Calculated properties

1. Ni3Pb2S2 (R-3m), Mg substituting for Ni, 1 in 12: MACE-MPA-0 (machine-learned potential) substitutional energy 0.3 eV
2. vanadium carbide V3C (Pnma, orthorhombic): HISS density of states within about 0.4 eV of the Fermi energy 0.504 states/eV per atom
3. intermetallic YPd2ZnGa2 (P-3m1, trigonal), (10-10) surface, t_film = 11.0 Å: r2SCAN+SOC density of states within about 0.2 eV of the Fermi energy 0.513 states/eV per atom
4. intermetallic Hf2ZrPt3Al3 (Amm2, orthorhombic): rMGGAC (remark: doubtful: the cells may differ in a second way, such as a distortion that only some of them made, so their differences needn't come from the stated change) 589 nm reflectivity 52.87 %, optical constant n at 589 nm 3.361, k (589 nm) 3.083, optical constant n at 193 nm 1.853, k (193 nm) 2.054
5. intermetallic NiAl2 (Immm, orthorhombic), (100) surface, t_film = 4.7 Å: HSE theoretical band gap 0.0 eV
6. CsPo (P63/mmc, hexagonal): HSE theoretical band gap 0.0 eV
7. CdHg4SSe4 (I-4m2, tetragonal), (100) surface, t_film = 6.4 Å: r²SCAN γ_surf 0.3 J m-2
8. niobium nitride Nb4N5 (I4/m, tetragonal), point defect C_N (5-fold site), 1-in-20 replacement: r2SCAN+D3(BJ) substitutional energy 1.7 eV
9. intermetallic CaLa5Au6 (Immm, orthorhombic): MS1 (remark: doubtful: it includes the strain energy of another functional's geometry) E_form -0.9 eV per atom
10. strontium uranium copper sulfide Sr2UCu2S5 (C2/m, monoclinic): PET-OMat-S+D3(BJ) (machine-learned potential) cell volume per atom 21 Å^3/atom
11. In6PSb5 (Cm, monoclinic), neutral point defect V_In (site 5 of 6), 36-atom supercell, elemental reference states: SCAN+rVV10 (remark: doubtful: it includes the strain energy of another functional's geometry) ΔEf 2.6 eV
12. intermetallic MoIr (Pmma, orthorhombic): r²SCAN a-axis length 13.40 Å, lattice parameter b 2.762 Å, c-axis lattice parameter 4.801 Å, volumetric mass density 16.16 g cm⁻³, average nearest-neighbor distance 2.720 Å, average distance between Mo and its 12 nearest neighbours 2.756 Å
13. Cu2HgIn2S5 (Cm), (010) surface, 3.9 Å film: HSE conduction band minimum below the vacuum level 3.8 eV
14. Sc2NiPtCu2Sn2 (P-4m2, tetragonal): PET-OMat-S (machine-learned potential) (remark: doubtful: the cell and its end members may not have kept one structure) ScPtCuSn–ScNiCuSn mixing energy (F-43m endmembers as reference) 2.488 meV/atom
15. indium gallium arsenide In4GaAs5 (R3m, rhombohedral), (11-20) surface, t_film = 8.5 Å: LAK conduction band minimum below the vacuum level 3.8 eV
16. rutile VO2 (P42/mnm), (101) surface, 4.8 Å film: PBEsol+SOC density of states within about 0.2 eV of the Fermi energy 0.239 states/eV per atom, maximum atom-resolved spin moment 1.030 Bohr magnetons, maximum magnitude of the site-projected orbital moment 0.023 Bohr magnetons